| compound | symmetry | system | theory | remark | result |
|---|---|---|---|---|---|
| wolframite-type GaTaO4 | P2/c | - | B3LYP | - | average volume per atom 11 Å^3/atom |
| tetragonal CaAuAlSi₂ | I4̄m2 | - | mBEEF | - | mean density of states in a window of roughly ±0.2 eV centred on E_F 0.184 states/eV per atom |
| orthorhombic NbGa | Cmcm | (010)-plane biaxial strain: -0.5% | SevenNet-0 (machine-learned potential) | without LO-TO splitting | highest Γ-point phonon frequency 274 cm-1 |
| triclinic FrRuCl₂F₄ | P1̄ | - | PBEsol | not the ground state | magnetic moment 0.4 μ_B/atom |